Ta2MnFe (No. 225) by PET-OMat-S (machine-learned potential) -> lowest optical phonon frequency at Γ (imaginary shown as negative) 161.4 cm^-1
Ag4Zn5 (I4/mmm) by DFT (PBEsol) -> lowest optical phonon frequency at Γ (imaginary shown as negative) 81.20 cm^-1
Rb3K2AgSb2 (No. 166) by MACE-MPA-0 (machine-learned potential) -> lowest optical phonon frequency at Γ (imaginary shown as negative) 36.22 cm^-1
Mg3RhCu2 (P4/mmm) by PET-OMAD-S (machine-learned potential) -> lowest optical phonon frequency at Γ (imaginary shown as negative) 106.7 cm^-1
LiCdI3 (No. 12) by PET-MAD-S 1.6+D3(BJ) (machine-learned potential) -> lowest optical phonon frequency at Γ (imaginary shown as negative) 21.91 cm^-1
Cs2Tl3Cl5 (No. 12) by DFT (PBEsol) -> lowest optical phonon frequency at Γ (imaginary shown as negative) 18.45 cm^-1
Ir2CoAl4 (No. 166) by DFT (PBEsol) -> lowest optical phonon frequency at Γ (imaginary shown as negative) 73.79 cm^-1
YNbIr2Sb2 (Pmn21) by PET-MAD-S 1.6+D3(BJ) (machine-learned potential) -> lowest optical phonon frequency at Γ (imaginary shown as negative) 60.02 cm^-1
ZrTi2Mn (No. 123) by PET-OMat-S (machine-learned potential) -> lowest optical phonon frequency at Γ (imaginary shown as negative) 112.8 cm^-1
BaLa3 (R-3m) by PET-OMAD-S (machine-learned potential) -> lowest optical phonon frequency at Γ (imaginary shown as negative) -47.25 cm^-1
PbSbO2I (No. 11) by MACE-MPA-0 (machine-learned potential) -> lowest optical phonon frequency at Γ (imaginary shown as negative) 41.53 cm^-1
Ir3Co4Pt (P4mm) by PET-OMat-S (machine-learned potential) -> lowest optical phonon frequency at Γ (imaginary shown as negative) 59.44 cm^-1